Calculated properties

Within r2SCAN+D3(BJ)-ATM, vanadium replacing Hf (site 1 of 2) in TiHf₂TaSe₈ (P2/m, No. 10) (substituted fraction x = 1/4) is found to have a D(E) averaged from about 0.4 eV below to about 0.4 eV above E_F of 0.412 states/eV per atom, a spin polarization around the Fermi energy of 29.15 %, a total spin magnetic moment of the cell of 1.762 Bohr magnetons and a maximum spin magnetic moment on a single atom of 1.640 Bohr magnetons.